Computed values

## V_O defect in the interface region of a-SiO₂ on a-InGaZnO₄, a-InGaZnO₄ side, 1.3 Å from interface 1, local coordination 1 Ga + 2 In
TASK results
remark: one site in one model; a metastable level in HSE06; not converged with the cell's size; the same calculation in HSE06 missed its lab check
(+1/0) charge transition level above the a-InGaZnO₄ VBM: 1.47 eV

## V_O defect in the interface region of a-Al₂O₃ on a-InGaZnO₄, 0.2 Å from interface 1 on the amorphous InGaZnO₄ side
TASK results
remark: one site in one model; a metastable level in HSE06; the same calculation in HSE06 missed its lab check
(+1/0) charge transition level above the a-InGaZnO₄ VBM: 1.31 eV